Computed values

compound, symmetry, method, remark, result
Ca2RuPt3, R-3m, PET-OMat-S (machine-learned potential), -, G_Hill 57.76 GPa; E_VRH 150.8 GPa; max. Γ phonon freq. (computed cell) 225.0 cm⁻¹; VRH Poisson's ratio 0.306; longitudinal wave velocity of the polycrystalline aggregate 4.266 km s⁻¹; polycrystalline transverse sound velocity 2.257 km s⁻¹
CsNaTa2O6, Fm-3m, PBEsol, -, G_Hill 124.1 GPa; E_VRH 308.5 GPa; elastic stiffness constant C11 422.2 GPa; elastic stiffness constant C12 88.87 GPa; elastic stiffness constant C44 101.7 GPa
MgPb4Te4Se, C2/m, PET-OMAD-S (machine-learned potential), -, G_Hill 21.15 GPa; E_VRH 54.48 GPa; max. Γ phonon freq. (computed cell) 176.8 cm⁻¹; VRH Poisson's ratio 0.288; longitudinal wave velocity of the polycrystalline aggregate 3.022 km s⁻¹; polycrystalline transverse sound velocity 1.649 km s⁻¹
TaRuCoZn, F-43m, HISS, -, G_Hill 143.8 GPa; E_VRH 362.8 GPa; elastic stiffness constant C11 407.2 GPa; elastic stiffness constant C12 176.9 GPa; elastic stiffness constant C44 166.8 GPa; VRH Poisson's ratio 0.262
Mg6TeS5, P31m, PBEsol, -, G_Hill 16.27 GPa; E_VRH 44.32 GPa; max. Γ phonon freq. (computed cell) 357.0 cm⁻¹; ΔE_mix vs. P63mc MgTe and P63mc MgS 14.89 meV per atom; VRH Poisson's ratio 0.362; longitudinal wave velocity of the polycrystalline aggregate 5.482 km s⁻¹
AgAl5, P2/m, PET-OMat-S (machine-learned potential), -, G_Hill 20.09 GPa; E_VRH 55.68 GPa; VRH Poisson's ratio 0.386; longitudinal wave velocity of the polycrystalline aggregate 5.175 km s⁻¹; polycrystalline transverse sound velocity 2.234 km s⁻¹; θD from elastic constants 294.0 K
Rb4RuO4, C2/m, PBEsol, -, G_Hill 14.58 GPa; E_VRH 37.44 GPa; maximum spin magnetic moment on a single atom 1.028 μ_B; VRH Poisson's ratio 0.284; longitudinal wave velocity of the polycrystalline aggregate 3.283 km s⁻¹; polycrystalline transverse sound velocity 1.803 km s⁻¹
Y3PtZn2, P4/mmm, MACE-MPA-0 (machine-learned potential), -, G_Hill 32.44 GPa; E_VRH 83.88 GPa; elastic stiffness constant C11 108.9 GPa; elastic stiffness constant C12 54.13 GPa; elastic stiffness constant C13 49.94 GPa; elastic stiffness constant C33 87.11 GPa
SrSbPO6, P312, SevenNet-0 (machine-learned potential), -, G_Hill 50.05 GPa; E_VRH 129.8 GPa; elastic stiffness constant C11 241.0 GPa; elastic stiffness constant C12 113.9 GPa; elastic stiffness constant C13 52.20 GPa; elastic stiffness constant C33 122.2 GPa
NiPtCu8, P4/m, PET-OMat-S (machine-learned potential), -, G_Hill 52.96 GPa; E_VRH 142.9 GPa; max. Γ phonon freq. (computed cell) 241.7 cm⁻¹; ΔE_mix vs. I4/m PtCu4 and I4/m NiCu4 4.198 meV per atom; VRH Poisson's ratio 0.349; longitudinal wave velocity of the polycrystalline aggregate 4.683 km s⁻¹
TiAu3, P4/mmm, EAM (force field), -, G_Hill 25.47 GPa; E_VRH 72.05 GPa; elastic stiffness constant C11 186.6 GPa; elastic stiffness constant C12 102.1 GPa; elastic stiffness constant C13 132.5 GPa; elastic stiffness constant C33 159.9 GPa
ordered HgS0.4Se0.4Te0.2, R3m, PBEsol, -, G_Hill 14.08 GPa; E_VRH 38.69 GPa; elastic stiffness constant C11 70.91 GPa; elastic stiffness constant C12 44.68 GPa; elastic stiffness constant C13 36.42 GPa; elastic stiffness constant C33 83.50 GPa
HfAg5, P-62m, PET-OMAD-S (machine-learned potential), -, G_Hill 40.55 GPa; E_VRH 109.6 GPa; elastic stiffness constant C11 193.9 GPa; elastic stiffness constant C12 104.1 GPa; elastic stiffness constant C13 77.39 GPa; elastic stiffness constant C33 202.8 GPa
YRuRhAs2, I-4m2, PET-MAD-S 1.6 (machine-learned potential), -, G_Hill 39.10 GPa; E_VRH 106.3 GPa; elastic stiffness constant C11 211.6 GPa; elastic stiffness constant C12 92.57 GPa; elastic stiffness constant C13 92.44 GPa; elastic stiffness constant C33 160.8 GPa
MgSc2ZrO6, R3, rigid-ion Morse (force field), -, G_Hill 85.50 GPa; E_VRH 222.1 GPa; elastic stiffness constant C11 305.7 GPa; elastic stiffness constant C12 135.2 GPa; elastic stiffness constant C13 126.2 GPa; elastic stiffness constant C33 272.6 GPa
ordered PdS0.5Se0.5, P-4m2, PET-OMAD-S (machine-learned potential), -, G_Hill 12.48 GPa; E_VRH 35.83 GPa; elastic stiffness constant C11 116.8 GPa; elastic stiffness constant C12 49.88 GPa; elastic stiffness constant C13 104.4 GPa; elastic stiffness constant C33 208.3 GPa
K5AuI4, I4/mmm, LDA, -, G_Hill 6.87 GPa; E_VRH 18.23 GPa; elastic stiffness constant C11 27.06 GPa; elastic stiffness constant C12 21.72 GPa; elastic stiffness constant C13 3.76 GPa
KTl2AlF6, Fm-3m, BLYP, doubtful: the cell is unstable against strain in DFT, G_Hill 10.13 GPa; E_VRH 27.96 GPa; elastic stiffness constant C11 72.80 GPa; elastic stiffness constant C12 21.96 GPa; elastic stiffness constant C44 4.85 GPa; VRH Poisson's ratio 0.380
Ga3AlBP5, R3m, PET-MAD-S 1.6+D3(BJ) (machine-learned potential), -, G_Hill 58.36 GPa; E_VRH 145.2 GPa; elastic stiffness constant C11 172.8 GPa; elastic stiffness constant C12 55.55 GPa; elastic stiffness constant C13 45.10 GPa; elastic stiffness constant C33 214.1 GPa
MgCu2Ga, P4/mmm, SevenNet-l3i5 (machine-learned potential), doubtful: it relaxed to a cell whose proportions differ from the given one's by over 8%, G_Hill 27.31 GPa; E_VRH 74.48 GPa; elastic stiffness constant C11 131.9 GPa; elastic stiffness constant C12 70.88 GPa; elastic stiffness constant C13 79.99 GPa; elastic stiffness constant C33 100.5 GPa
BaSr2CdTe4, P2/m, MACE-MPA-0 (machine-learned potential), -, G_Hill 7.95 GPa; E_VRH 22.07 GPa; VRH Poisson's ratio 0.388; longitudinal wave velocity of the polycrystalline aggregate 2.890 km s⁻¹; polycrystalline transverse sound velocity 1.237 km s⁻¹; θD from elastic constants 124.5 K
ordered ZnSe0.6Te0.4, Imm2, Stillinger-Weber (force field), -, G_Hill 32.53 GPa; E_VRH 85.17 GPa; VRH Poisson's ratio 0.309; longitudinal wave velocity of the polycrystalline aggregate 4.661 km s⁻¹; polycrystalline transverse sound velocity 2.450 km s⁻¹; θD from elastic constants 278.6 K
Hf2HgI2Br2, C2/m, PET-OMAD-S (machine-learned potential), -, G_Hill 10.18 GPa; E_VRH 24.96 GPa; VRH Poisson's ratio 0.226; longitudinal wave velocity of the polycrystalline aggregate 1.967 km s⁻¹; polycrystalline transverse sound velocity 1.171 km s⁻¹; θD from elastic constants 122.8 K
SrGeF6, Fm-3m, PBEsol, -, G_Hill 20.10 GPa; E_VRH 53.73 GPa; elastic stiffness constant C11 143.4 GPa; elastic stiffness constant C12 10.30 GPa; elastic stiffness constant C44 6.27 GPa; VRH Poisson's ratio 0.336